Crystal	Space group	Theory	Plasma frequency [eV]	Rms Fermi velocity [×10⁵ m/s]	Resistivity times mean free path [×10⁻¹⁶ Ω m²]	Lowest plasma frequency [eV]	Highest plasma frequency [eV]	Resistivity times mean free path along best axis [×10⁻¹⁶ Ω m²]
VNiGe	Pnma, orthorhombic	r2SCAN meta-GGA	0.64	1.39	193	0.55	0.70	174
VRhIr2	Cmcm	r2SCAN meta-GGA	4.82	5.50	12.2	4.52	5.25	9.93
BaMgAg<sub>2</sub>Zn	Imm2, orthorhombic	r2SCAN meta-GGA	4.66	7.14	16.7	4.42	4.81	15.2
Zr<sub>2</sub>MnRh	P4/mmm, tetragonal	r2SCAN meta-GGA	5.44	4.73	8.54	5.38	5.56	7.98
GdCuGa3	I4mm	r2SCAN meta-GGA	4.53	7.11	19.1	3.15	5.08	16.2
LaRh2SnP	P4/nmm	r2SCAN meta-GGA	3.69	5.22	19.8	3.23	3.90	17.0
Hf<sub>2</sub>MoAu	P4/mmm, tetragonal	r2SCAN meta-GGA	4.85	4.78	10.6	4.69	4.93	10.4
NbRuPdPt	Pmmm, orthorhombic	r2SCAN meta-GGA	4.66	4.17	10.8	4.08	5.64	6.80